monoclinic AgCuGa2Te2Se2 (No. 5) | HSE06 hybrid DFT | calculated band gap: 1.19 eV